Simulation summary

P$\bar{3}$m1 ZrSe$_2$(0001)/Pa$\bar{3}$ MgTe$_2$(110); r2SCAN+rVV10; work of separation 0.221 J/m^2; minimum interfacial distance 2.97 Å; interfacial dipole 0.232 eV
Fe$_{13}$Ge$_3$(1 0 0) surface (space group #221); r2SCAN meta-GGA; γ$_{surf}$ 1.86 J/m^2
P63/mmc Tc(10-10) on Im-3m W(110); r2SCAN+rVV10; work of separation 5.80 J/m^2; minimum interfacial distance 2.43 Å; interfacial contact potential -0.423 eV
Fm$\bar{3}$m Pt(100)/P4/nmm TaMoN(001); r2SCAN+rVV10; work of separation 2.96 J/m^2; minimum interfacial distance 2.64 Å; interfacial contact potential 3.08 eV
CuMg/a-ZrO$_2$; r2SCAN with HSE06 band edges (remark: a learned potential made the glass; doubtful); Schottky barrier Φ$_p$ 4.33 eV
K$_3$AlO$_3$ (space group #12); r2SCAN meta-GGA; bulk modulus B 46 GPa
I4mm BaSrTi$_2$O$_6$(100) [perovskite (110)]/F$\bar{4}$3m AlP(110); r2SCAN+rVV10; work of separation 1.59 J/m^2; minimum interfacial distance 1.82 Å; interfacial dipole -2.25 eV
Pnma NiSi(111)/P$\bar{4}$m2 InGaP$_2$(100) [zincblende (110)], coincidence cell 2; r2SCAN+rVV10 (remark: this method failed a lab check: work of separation); work of separation 1.99 J/m^2
Ru(0001) on X2 oxyorthosilicate-type Y$_2$SiO$_5$(001); r2SCAN+rVV10 (remark: this method failed a lab check: a work of adhesion's change between two substrates); work of separation 1.21 J/m^2; work of adhesion (lesser of the work of separation and twice the metal surface energy) 1.21 J/m^2; contact angle 129 deg
I4/mcm Ta$_2$Ni(211)/Fm$\bar{3}$m Cu(111), coincidence cell 4; r2SCAN+rVV10; work of separation 4.17 J/m^2; minimum interfacial distance 2.38 Å; interfacial contact potential -0.691 eV
Pmn2$_1$ Ag$_3$AsS$_4$(010)/I4/mmm Cs$_2$HgO$_2$(101) heterointerface; r2SCAN+rVV10 with HSE06 band edges; hole barrier from Ag$_3$AsS$_4$ into Cs$_2$HgO$_2$ -0.923 eV; electron barrier from Cs$_2$HgO$_2$ into Ag$_3$AsS$_4$ -2.74 eV
Fm-3m Ac(110) on Pnma P2O5(100); r2SCAN+rVV10 (remark: this method failed a lab check: work of separation); work of separation 3.39 J/m^2